Within DD-PBE0 on HSE06 geometries, an In-on-P antisite (InP) in cubic InP (F4̄3m, cubic) (charge +3, spin 1/2, about Cs symmetry, nucleus: P with 4 In at 2.54 to 2.56 Å, 7.39 Å from the atom with the most spin, mean of 2 alike) (remark: this charge is never the stable one) is found to have a Voronoi atomic spin population ρ of 0.017 electrons.

An Ir atom occupying an Al lattice site (IrAl) in ordered In₀.₅Al₀.₅P (P4̄m2, tetragonal) was studied in r2SCAN (remark: this charge state isn't settled), where its net atomic charge of Ir from Bader analysis, defect charge state 0 equals -0.15 e, its net atomic charge of Ir from Bader analysis, defect charge state -1 equals -0.19 e and its net atomic charge of Ir from Bader analysis, defect charge state -2 equals -0.28 e.

Within RPBE on rescaled r2SCAN geometries, a free-standing 1.13 nm thick (112) film of NbAs (I41md) (10 atomic layers, unlike faces with the top one Nb-terminated, with 3.2 F atoms/nm² adsorbed in an ordered layer on the top face, 300 K, current along [11-1]) (remark: not checked against measurements; functionals differ widely on its moments) is found to have a G_ball/W of 2.59 G₀/nm, a ballistic conductance per unit cross-sectional area of 0.176 ×10¹⁵ S/m², a bulk-normalized ballistic conductance per area of 5.52, a conductivity normalised by its bulk value at the same constant τ of 2.94, a majority-spin fraction of the ballistic conductance of 54 % and a ballistic conductance normalised by that of the bare film for the same transport direction of 0.780.

Within PBEsol, the band of the rock of CH3 bonded to Si (the highest in wavenumber of 3 such; 3 modes per cell) at the reacting site after the step O-H* + SiMe3(NMe2) → O-SiMe3* + HNMe2 on hydroxylated bixbyite-type Y₂O₃(111) (3.1 bridging OH nm⁻²) (computational cell 1.9 nm² in area) (remark: such values missed their lab check in r2SCAN+rVV10; the product may have lower forms) is found to have an intensity-weighted mean harmonic frequency of 816 cm-1.

A Zn atom (with a share of the trapped electrons; neighbours O at 1.95 and 1.96 Å; nearest metal In at 2.72 Å; 1.53 Å from the defect) at an O vacancy with one H 3.5 Å away (charge -1; as H on metal; the missing O was bonded to 1 In and 3 Zn; the metals nearest to the vacant site are Zn at 1.5 Å, Zn at 2.0 Å, Zn at 2.1 Å, In at 2.1 Å and In at 3.5 Å) in amorphous In-Zn oxide (In:Zn = 1:3) was studied in r2SCAN (remark: not checked against measurements; a learned potential made the glass; it may ionize in a larger cell; metals trap two of the electrons, and in HSE06 such forms are almost never as stable as charge +1; without the cell's charged background, about 0.2 eV higher per unit of positive charge; with the core hole its sign may differ), where its initial-state zinc 1s core-electron binding energy minus its mean value in the film without defects equals 1.14 eV and its change in the atom's initial-state Zn 1s binding energy on introducing the defect equals 0.50 eV.

Within r2SCAN on HSE06 geometries, a Ni atom occupying a Ge lattice site (NiGe) in rutile GeO₂ (P4₂/mnm, tetragonal) (charge -1, spin 1/2, about D2h symmetry) is found to have a total spin-up minus spin-down population of the Ge atoms of 0.02 electrons, a total spin-up minus spin-down population of the Ni atoms of 0.89 electrons and a total spin-up minus spin-down population of the O atoms of 0.09 electrons.

The reaction CuCl2(TMEDA)* + 2 H* (on O) → Cu vacancy holding 2 H + CuCl2(TMEDA)(g) (TMEDA = tetramethylethylenediamine) at a top Cu atom (originally bonded to 3 O) on adsorbate-free CuO(111) (periodic surface cell, 1.39 nm² in area) was studied in HSE06-D3(BJ)//r2SCAN+rVV10 (remark: not checked against measurements; a state may be metastable; another spin state is close in energy; r2SCAN+rVV10 distorts this crystal's cell), where its desorption energy of the volatile etch product equals 2.27 eV.

A B–vacancy defect pair (BMg–VMg) in B1 MgO (charge 0, spin 1/2, about Cs symmetry, nucleus: Mg with 6 O at 2.03 to 2.14 Å, 2.14 Å from the atom with the most spin, mean of 2 alike, the higher in isotropic coupling's size of 2 such) was studied in HSE06 (remark: HSE06, which gave the structure, may spread the hole too far; the isotropic part lacks core polarization), where its smallest-magnitude principal value of the ²⁵Mg hyperfine tensor equals 1.79 MHz, its magnesium-25 hyperfine interaction along the principal axis of second-strongest coupling equals 2.48 MHz and its largest-magnitude ²⁵Mg A-tensor eigenvalue equals 2.52 MHz.

Within TASK, interstitial C near the Si(001)/Si₄O₅N₂ interface (0.7 Å into the Si from interface 2, bonded to 1 H + 3 Si at charge +2, bonded to 3 Si at charge -2) (remark: one site in one model; one charge is only metastable; the defect moves or rebonds away from this site; the same calculation in HSE06 missed its lab check) is found to have a trap energy ET − EV for the +2/+1 transition, referenced to the Si valence band of -0.05 eV and a trap energy ET − EV for the +1/0 transition, referenced to the Si valence band of -0.40 eV.

Within HSE06 ΔSCF on r2SCAN+rVV10 geometries, an F atom (bonded to Ta, and to Hf of the surface; F-Ta 2.05 Å, F-surface Hf 2.15 Å) of intact adsorbed TaF5 on amorphous HfO2 with 6.7 OH per nm² (coverage 0.84 per nm²) (remark: its lab check passed, but had no case like this; one small patch, and a learned potential made the glass) is found to have a F 1s core-level binding energy (CLBE, from the surface's pre-adsorption vacuum level, aligned to one measured peak) of 690.41 eV.

Within r2SCAN, a Si–Zr defect pair (SiAl–ZrAl) in corundum (Al₂O₃) (most stable configuration of each charge state) (remark: the pair may not be bound; not checked against measurements) is found to have an Ω_rel for q = +2 with EF at the valence-band maximum of 8.7 Å³, a relaxation volume in charge state +2 with the Fermi level at the conduction band minimum of 24.6 Å³, a biaxial strain coefficient of the formation energy ((001) plane, tensile strain positive) in charge state +2, Fermi energy at the valence-band maximum of -95 meV/%, a rate of change of the formation energy with uniaxial-stress tensile strain along [100], q = +2, Fermi energy at the valence band edge, lowest value over orientations of -34 meV/% and an upper limit over orientations of the formation energy vs. tensile strain slope, uniaxial stress along [100], charge +2, Fermi energy at the valence band edge of -32 meV/%.

The band of the Si-O stretch of OH bonded to Si (mixed with the motion of the slab's own bonds; 4 modes per cell) at the reacting site before the step Mg-O-H* + HfCl4 → Mg-O-HfCl3* + HCl (earlier: MgCp2 binds at O-H and loses Cp as CpH, then H2O replaces the grafted group's Cp with OH, releasing CpH) on hydroxylated α-cristobalite SiO₂(101) (single silanols, 4.9 OH/nm²) (computational cell 1.6 nm² in area) was studied in rev-vdW-DF2 (remark: such values missed their lab check in r2SCAN+rVV10; other bonds also changed, which the equation doesn't show), where its intensity-weighted mean harmonic frequency equals 876 cm-1.

Within LDA, an antiparallel GaSe-type InS/ZrSe₂ heterobilayer (InS on top) in AbC/AccA stacking (site order bottom to top, uppercase = anion, coherently strained layers) (remark: not checked against measurements) is found to have a vacuum-aligned VBM (upper-side vacuum) of -5.816 eV and a conduction-band minimum (CBM) measured from the upper-surface vacuum level of -5.420 eV.

A Mg–H defect pair (Mg_Hf–Hᵢ) in ordered Hf₀.₅Zr₀.₅O₂ (Pc, monoclinic) (overall spin moment 1 μB when the defect charge is +2, 0 μB when it is +1, metastable arrangement when it is +1) was studied in DD-r2SCAN (remark: from an extrapolated curve; such values missed their lab check), where its reorganisation energy λ for q = +2, starting at the q = +1 equilibrium geometry equals 1.32 eV and its Huang–Rhys factor in charge state +2, starting from the geometry of charge state +1 equals 37.

a shorted capacitor of polar (Pca21) ZrO2 (111) between Ru(0001) electrodes (6 cation planes thick, hcp Ru strained to fit the film, abrupt single-domain model, polarization counted from cubic fluorite, with 1/2 O removed for each outermost cation at its top interface, at the top electrode) was studied in LDA on r2SCAN+rVV10 geometries (remark: the same calculation in r2SCAN+rVV10 missed its lab check; includes any change in the interface's bonding), where its ferroelectric modulation of the electron barrier height (polarisation away from minus towards the electrode) equals 0.00 eV.

Within binary-encounter-Bethe (BEB) theory on G0W0 levels//ωB97X-D3(BJ), gaseous GaEt2Cl (name: chlorodiethylgallium) (remark: not checked against measurements) is found to have an electron-impact TICS at 10 eV of 0.0400 Å², an electron-impact TICS at 12 eV of 0.572 Å², an electron-impact TICS at 15 eV of 2.66 Å², an electron-impact TICS at 20 eV of 7.12 Å², an electron-impact TICS at 30 eV of 13.2 Å² and an electron-impact TICS at 50 eV of 17.9 Å².

Within HSE06, As replacing Ga near the interface between an Al₂O₃ overlayer and In₀.₅Ga₀.₅As(110) (9.1 Å toward the In₀.₅Ga₀.₅As interior from interface 2, at the lower (110) face of In₀.₅Ga₀.₅As against Al₂O₃, 4 As neighbour shell) (remark: one site in one model; one charge is only metastable; this method missed its lab check) is found to have a defect transition level (+1/0) above EV of In₀.₅Ga₀.₅As of 0.53 eV, a thermodynamic transition level (+1/0), energy below the conduction band edge of In₀.₅Ga₀.₅As of -0.01 eV, an E(+1/0) − EV, with EV of amorphous Al₂O₃ of 3.90 eV and a separation between the amorphous Al₂O₃ conduction-band edge and the +1/0 trap level, EC − Et of 1.54 eV.

Within PBE0-D3(BJ)//ωB97X-D3(BJ), the bimolecular gas-phase addition [Ta((CH₃)₃CN)(N(CH₃)₂)3] + SiH₄ → [Ta((CH₃)₃CNH)(N(CH₃)₂)3(SiH₃)] (remark: not checked against measurements) is found to have an enthalpy of activation at 298 K (singlet pathway, from separated reactants) of 95.1 kJ/mol.

a perovskite cell of 8 SrTiO₃ units with 4 of its strontium atoms replaced by barium (one quasi-random cell, (111) film at 0% biaxial strain, space group Cc, pseudocubic axes a ≤ b ≤ c) was studied in r2SCAN+rVV10 (remark: not checked against measurements; for one orientation of the dopants; omits the quantum motion that keeps real SrTiO3 non-polar; includes local shifts around the defects), where its mean Ti polar displacement along the a axis equals 0.070 Å, its average b-axis polar displacement of titanium atoms equals 0.077 Å and its c component of the average Ti polar displacement equals 0.077 Å.

Pt on Zn's site in MgZn3Se4 (P-43m) (an ordered alloy) was studied in DD-RSH-CAM, where its E_ZPL (hole capture, initial charge -1) equals 2.01 eV, its reorganisation energy λ for hole capture by a centre of charge -1 equals 0.81 eV, its mean energy of the phonons coupled to hole capture by a centre of charge -1 equals 17 meV, its HR factor S, lower limit (h⁺ capture, charge state -1) equals 48.1, its classical hole capture barrier from the configuration coordinate diagram (initial charge -1) equals 0.44 eV and its PL peak position for radiative hole capture by the -1 charge state equals 1.20 eV.

NiCp2 adsorbed on bare RuAl(110) (adsorbed without dissociation, 1.00/nm²) was studied in vdW-DF2 (remark: partly dissociated, with a bond stretched by over 18%), where its minimum Ni-Al distance between adsorbate Ni and surface Al equals 2.43 Å.

Reacted SiH2(NEt2)2 (turned into C8H23N2Si (with H from the slab, on Ga and O)) on amorphous InGaZnO4 with 6.9 OH per nm² (coverage 0.43 per nm²) was studied in r2SCAN on r2SCAN+rVV10 geometries (remark: one small patch, and a learned potential made the glass; the surface is metastable, as it has a lower form; other products may be lower), where its vacuum level with the adsorbate relative to that of the adsorbate-free surface equals -0.42 eV.

Pd at a substitutional site (PdGe) in diamond-cubic Ge (Fd3̄m, cubic) (most stable configuration of each charge state) was studied in DD-r2SCAN (remark: the spin is unsure), where its transition level ε(0/-1) measured from the VBM equals 0.43 eV, its rate of change with pressure of ET − EV for the (0/-1) level equals 7 meV/GPa and its pressure coefficient of EC − ε(0/-1) equals 41 meV/GPa.

the reaction Hf(CH3O)(MeCp)2(CH3)(NH3)* → Hf(CH3O)(MeCp)2(CH3)(NH2)* + H* on Hf/N-terminated HfN(100) was studied in harmonic transition-state theory on RPBE//rev-vdW-DF2 (remark: the barrier may be too low, as DFT didn't follow the whole path; the barrier may be far too high, as the path may not begin at the reactant's lowest pose), where its log10(kf/s⁻¹) at 200 °C equals 1.5, its log10(kf/s⁻¹) at 300 °C equals 3.6, its log10(kf/s⁻¹) at 400 °C equals 5.1 and its lg(k_rev/s⁻¹) at 300 °C, site-normalised, unit coverages equals -7.3.

Gd-doped antipolar orthorhombic Pbca HfO₂ with 6.25% Gd on the cation sites and 1.56% charge-compensating O vacancies on the O sites (lattice-matched to the polar phase's (111) plane under -2% biaxial strain, own minimum-energy orientation, cation disorder from a single Hf₃₀Gd₂O₆₃ SQS) was studied in r2SCAN (remark: not checked against measurements), where its total energy difference with respect to the Pca2_1 ferroelectric film equals -13.7 meV per formula unit.

Within rev-vdW-DF2, HF on Al/Cu-terminated η2-CuAl(001) (axis setting b < c < a) (remark: this method missed its lab check) is found to have an adsorption energy ΔE_ads (exothermic negative) of -0.42 eV.

Within PBEsol ΔSCF on r2SCAN+rVV10 geometries, a C atom (bonded to 3 H and Si; one of 3 alike) of intact adsorbed SiMe3Cl on pristine hexagonal La₂O₃(0001) (areal coverage of 0.83 per square nanometer) (remark: its lab check passed, but had no case like this; at best metastable, as a reacted form is lower; a little less sure, as it converged slowly) is found to have a C 1s core-level binding energy (CLBE, from the surface's pre-adsorption vacuum level, aligned to one measured peak) of 289.31 eV.

the TS3 structure on the In–P cleavage pathway of In(OH)₂(H₂O)-PH₂ (a molecular model of InP) reacting with HF in water (1 further explicit water, etchant at 1 mol/L, a path on which the metal first binds the new group; at this point: In-P breaks) was studied in B3LYP-D4/C-PCM, where its distance between the central In and the leaving P equals 3.595 Å and its abs(ν_imag) equals 42 cm-1.

the intermediate in the aqueous cleavage of the Ti-N bond of Ti(NH2)3-NHTi(NH2)3 (a cluster model of a nitrogen-rich nitride of Ti) by HF with H3O⁺ (3 further explicit waters, etchant at 1 mol/L, its parts already together, a path on which the metal first binds the new group; at this point: with the bond whole and a new group other than water on the metal) was studied in ωB97M-V/SMD//B3LYP-D4, where its Ti–N(leaving group) Wiberg bond index equals 0.51, its IAO atomic charge at the Ti centre equals 1.41 e and its intrinsic atomic orbital (IAO) charge of the departing nitrogen equals -0.92 e.

Within r2SCAN, a Ga atom (bonded to 4 O; 3.48 Å from the defect) at an O vacancy (charge +2; the missing O was bonded to 3 Ga; nearest metals Ga at 1.8 Å, Ga at 2.1 Å, Ga at 2.8 Å, In at 3.1 Å and Ga at 3.5 Å) in amorphous In-Ga oxide (In:Ga = 1:2) (remark: such values missed their lab check; a learned potential made the glass) is found to have a ⁷¹Ga C_Q of 19.9 MHz and an asymmetry parameter η of the electric field gradient tensor of 0.57.

Within PBEsol ΔSCF on r2SCAN+rVV10 geometries, a C atom (in C2H6Al; bonded to 3 H and Al; C-Al 1.98 Å) of the adsorbed product of the step AlMe3 → AlMe2* + Me* on clean rutile TiO₂(110) (areal coverage of 0.87 per square nanometer) (remark: not checked against measurements; the product may have lower forms) is found to have a C 1s binding energy shift relative to C bonded to 3 H and Al in gas-phase trimethylaluminum of -0.80 eV.

the product complex of the gas-phase ligand exchange ReCl5 + BH3 → ReHCl4 + BH2Cl (triplet) was studied in ωB97X-D3(BJ), where its relative entropy at 298 K and 1 bar (vs. separated reactants) equals -136.4 J/(mol K), its additional inter-reactant Re–B bond distance equals 2.59 Å, its Re–B Mayer BO (additional inter-reactant bond) equals 0.26, its additional inter-reactant Re–H bond distance equals 1.75 Å, its Re–H Mayer BO (additional inter-reactant bond) equals 0.51 and its additional inter-reactant Cl–B bond distance equals 1.89 Å.